DFT results

crystal; space group; method; bulk modulus [GPa]
MgBeB6; Imma; r²SCAN+rVV10; 159
SrRhGe3; I4mm; r²SCAN; 90
Zr2NbTe3; P-62m; r²SCAN+rVV10; 111
MgSnP2; I-42d; r²SCAN+rVV10; 64
Sc4Zr5C8; P-1; r²SCAN; 158
Be2GaGeSiN5; P21; r²SCAN; 215
W2O3(PO4)2; Pnma; r²SCAN+U; 69
Ba2BiGaO6; Fm-3m; r²SCAN; 137
TiB2O5; P21/c; r²SCAN; 204
Ba2Nb2O5N; P4/mmm; GGA-PBEsol; 189
AcAl2N3; Cmc21; r²SCAN; 147
Sr3Zn2As2S2; R-3m; r²SCAN+rVV10; 59
Al3W8N16; R-3m; r²SCAN; 326
Hg2Nb2O7; Fd-3m; r²SCAN; 168
LiAlSnSiN4; I-4; r²SCAN; 166
SmYGe2; P21/m; r²SCAN; 83